| Crystal | Symmetry | Theory | Lightness (L*) | a* value | Color parameter b* | Chroma (C*ab) |
|---|---|---|---|---|---|---|
| Sr2Au3SnGe4 | P-4m2 | r2SCAN meta-GGA | 79 | -3 | 5 | 6 |